DFT results

Q: What does HSE06 give for a defect pair of substitutional Li on the Ga site and substitutional Fe on the Ga site (LiGa–FeGa) in gallium(III) nitride (charge +1, spin 3, about Cs symmetry, nucleus: Ga with 4 N at 1.93 to 1.96 Å, 3.2 Å from the atom with the most spin, mean of 2 alike, the higher in isotropic coupling's size of 2 such) (remark: may be spin-contaminated; the isotropic part lacks core polarization)?
A: The isotropic hyperfine parameter a(⁶⁹Ga) is 14.0 MHz and the b(⁶⁹Ga) (axial hf term, A∥ = a + 2b) is 1.44 MHz.

Q: What does HSE06 give for a defect pair of a vacancy on the O sublattice and substitutional Ca on the Ga site (VO–CaGa) in monoclinic gallium(III) oxide (charge +3, spin 1, on the Ga site with 4 O at a mean 1.84 Å and the O site with 3 Ga at a mean 1.91 Å, about C1 symmetry, nucleus: Ga with 4 O at 1.82 to 1.86 Å, 3.38 Å from the atom with the most spin) (remark: the isotropic part lacks core polarization)?
A: The isotropic hyperfine parameter a(⁶⁹Ga) is -7.35 MHz and the b(⁶⁹Ga) (axial hf term, A∥ = a + 2b) is 0.25 MHz.